Computed values

Task: estimate the HSE06 hybrid DFT result for YAgSn (P63mc).
Answer: calculated band gap including spin-orbit coupling 0.00 eV

Q: What does r2SCAN meta-GGA give for B$_{4}$In$_{2}$Ir$_{5}$ (#8)?
A: The calculated band gap including spin-orbit coupling is 0.00 eV.

Q: What does r2SCAN meta-GGA give for ordered Pd$_{3}$Te$_{0.5}$Se$_{0.5}$ (#38)?
A: The calculated band gap including spin-orbit coupling is 0.00 eV.

Task: estimate the HSE06 hybrid DFT result for Bi$_{2}$O$_{8}$PbRu (#10).
Answer: calculated band gap including spin-orbit coupling 0.00 eV

Q: What does r2SCAN meta-GGA give for HfZrNb2Sn2 (I4mm)?
A: The calculated band gap including spin-orbit coupling is 0.00 eV.

Task: estimate the r2SCAN+rVV10 result for YAuBi2 (I4/mmm).
Answer: calculated band gap including spin-orbit coupling 0.00 eV

Task: estimate the r2SCAN+rVV10 result for CaCuSrTe$_{3}$ (#63).
Answer: calculated band gap including spin-orbit coupling 0.00 eV

Q: What does HSE06 hybrid DFT give for BrSiTh (#164)?
A: The calculated band gap including spin-orbit coupling is 0.00 eV.

Q: What does r2SCAN meta-GGA give for Hg$_{2}$Yb (#191)?
A: The calculated band gap including spin-orbit coupling is 0.00 eV.

Task: estimate the r2SCAN meta-GGA result for NbNi$_{7}$Pt$_{4}$ (#2).
Answer: calculated band gap including spin-orbit coupling 0.00 eV

Task: estimate the r2SCAN meta-GGA result for MoV$_{2}$W$_{4}$ (#1).
Answer: calculated band gap including spin-orbit coupling 0.00 eV

Task: estimate the HSE06 hybrid DFT result for La2YTe4 (Imma).
Answer: calculated band gap including spin-orbit coupling 0.00 eV

Q: What does r2SCAN meta-GGA give for Ca$_{2}$GaO$_{6}$Pt (#14)?
A: The calculated band gap including spin-orbit coupling is 0.00 eV.

Task: estimate the r2SCAN+rVV10 result for At$_{2}$Br$_{3}$Fr$_{6}$ (#12).
Answer: calculated band gap including spin-orbit coupling 0.00 eV

Q: What does HSE06 hybrid DFT give for AgSnSi2Te6 (C2/c)?
A: The calculated band gap including spin-orbit coupling is 0.00 eV.

Task: estimate the r2SCAN meta-GGA result for La$_{3}$Pd$_{12}$Sn (#123).
Answer: calculated band gap including spin-orbit coupling 0.00 eV

Q: What does r2SCAN meta-GGA give for AlMn$_{3}$Ta$_{2}$ (#194)?
A: The calculated band gap including spin-orbit coupling is 0.00 eV.

Task: estimate the r2SCAN meta-GGA result for Hf5Si4 (P41212).
Answer: calculated band gap including spin-orbit coupling 0.00 eV

Q: What does r2SCAN+rVV10 give for Ba$_{7}$Bi$_{2}$InO$_{2}$ (#139)?
A: The calculated band gap including spin-orbit coupling is 0.00 eV.

Task: estimate the r2SCAN meta-GGA result for Zr2RuPt5 (Pbam).
Answer: calculated band gap including spin-orbit coupling 0.00 eV

Q: What does r2SCAN meta-GGA give for NpO$_{12}$Pa$_{3}$Rb$_{4}$ (#229)?
A: The calculated band gap including spin-orbit coupling is 1.03 eV.

Q: What does HSE06 hybrid DFT give for Ba5Sb9 (Fdd2)?
A: The calculated band gap including spin-orbit coupling is 0.00 eV.

Task: estimate the r2SCAN meta-GGA result for Rh2AuZn9 (P4/mmm).
Answer: calculated band gap including spin-orbit coupling 0.00 eV

Q: What does r2SCAN+rVV10 give for Pd$_{2}$Rh$_{2}$Sb$_{4}$Sr$_{3}$ (#164)?
A: The calculated band gap including spin-orbit coupling is 0.00 eV.

Task: estimate the r2SCAN+rVV10 result for Ac$_{4}$B$_{4}$Br$_{5}$ (#12).
Answer: calculated band gap including spin-orbit coupling 0.00 eV

Task: estimate the r2SCAN+rVV10 result for Th2PCl2 (P-3m1).
Answer: calculated band gap including spin-orbit coupling 0.00 eV

Task: estimate the HSE06 hybrid DFT result for Bi$_{2}$La$_{6}$SeTe$_{3}$ (#12).
Answer: calculated band gap including spin-orbit coupling 0.00 eV

Task: estimate the HSE06 hybrid DFT result for Se$_{2}$Te (#65).
Answer: calculated band gap including spin-orbit coupling 0.00 eV

Task: estimate the HSE06 hybrid DFT result for Ba2SrTe2 (P4/mbm).
Answer: calculated band gap including spin-orbit coupling 0.00 eV

Task: estimate the HSE06 hybrid DFT result for As$_{2}$AuLaZn (#156).
Answer: calculated band gap including spin-orbit coupling 0.00 eV

Task: estimate the HSE06 hybrid DFT result for IrNNa$_{2}$ (#164).
Answer: calculated band gap including spin-orbit coupling 0.00 eV

Q: What does r2SCAN meta-GGA give for BiPd$_{5}$Pt$_{6}$ (#71)?
A: The calculated band gap including spin-orbit coupling is 0.00 eV.